Q: What does r2SCAN give for B at an interstitial site in GaP (remark: may be far off, from a poor partition)?
A: The boron Bader net charge at a total defect charge of +3 is 0.41 e, the boron Bader net charge at a total defect charge of +1 is 0.18 e, the boron Bader net charge at a total defect charge of 0 is -0.08 e and the boron Bader net charge at a total defect charge of -1 is 0.12 e.